Simulation summary

LC-ωPBE-D3(BJ)/SMD//B3LYP-D4 predicts that the conversion of Si(OH)3(CH3) and S(O)2(OH)(OOH) to Si(OH)3(OCH3) and H2SO4 in an aqueous medium (1 mol dm⁻³ in pure water, undissociated forms, no explicit solvent) (remark: checked against only a few measurements) has a reaction free energy at 25 °C of -351.2 kJ/mol.

r2SCAN-D4/SMD//B3LYP-D4 predicts that the conversion of H2O2 and SiH(OH)(SiH3)2 to H2O and Si(OH)2(SiH3)2 in an aqueous medium (1 mol dm⁻³ in pure water, undissociated forms, no explicit solvent) (remark: checked against only a few measurements) has a reaction free energy at 25 °C of -425.9 kJ/mol.

DLPNO-CCSD(T)/CBS//B3LYP-D4 plus ωB97M-V/SMD solvation gives the aqueous reaction HOOCCOOH + Sn(OH)3(OIn(OH)2(H2O)) → In(OH)2(OC(O)(C(O)(OH)))(H2O) + Sn(OH)4 (1 mol dm⁻³ in pure water, undissociated forms, no explicit solvent) (remark: checked against only a few measurements) a reaction free energy at 25 °C of -37.6 kJ/mol.

LC-ωPBE-D3(BJ)/SMD//B3LYP-D4 gives the aqueous reaction H2O + H14OSi9 (SMILES O[Si]12[SiH2][SiH]3[SiH2][SiH]([SiH2][SiH]1[SiH2]3)[SiH2]2) → H16O2Si9 (SMILES O[Si]1(O)[SiH2][SiH]2[SiH2][SiH]([SiH3])[SiH2][SiH]1[SiH2]2) (1 mol dm⁻³ in pure water, undissociated forms, no explicit solvent) (remark: checked against only a few measurements) a reaction free energy at 25 °C of -62.3 kJ/mol.

DLPNO-CCSD(T)/CBS//B3LYP-D4 plus ωB97M-V/SMD solvation predicts that the reaction H2O + In(OH)2(NHIn(OH)2(H2O))(H2O) → In(OH)2(NH2)(H2O) + In(OH)3(H2O) in water (1 mol dm⁻³ in pure water, undissociated forms, no explicit solvent) (remark: checked against only a few measurements) has a reaction free energy at 25 °C of -7.6 kJ/mol.

DLPNO-CCSD(T)/CBS//B3LYP-D4 plus ωB97M-V/SMD solvation predicts that the conversion of HF and Si(OH)2(OSiH3)2 to H2O and SiF(OH)(OSiH3)2 in an aqueous medium (1 mol dm⁻³ in pure water, undissociated forms, no explicit solvent) (remark: checked against only a few measurements; the continuum hydrates HF too weakly) has a reaction free energy at 25 °C of -32.2 kJ/mol.

DLPNO-CCSD(T)/CBS//B3LYP-D4 plus ωB97M-V/SMD solvation gives the reaction between H3PO4 and SiF(OH)(OSiH3)2 in aqueous solution giving SiF(OH)(OSiH3)(OP(O)(OH)2) and SiH3(OH) (1 mol dm⁻³ in pure water, undissociated forms, no explicit solvent) (remark: checked against only a few measurements) a reaction free energy at 25 °C of 16.3 kJ/mol.

DLPNO-CCSD(T)/CBS//B3LYP-D4 plus ωB97M-V/SMD solvation gives the conversion of CH3C(O)OOH and SiH2(OH)(SiH2OH) to CH3COOH and SiH2(OH)(OSiH2OH) in an aqueous medium (1 mol dm⁻³ in pure water, undissociated forms, no explicit solvent) (remark: checked against only a few measurements) a reaction free energy at 25 °C of -581.5 kJ/mol.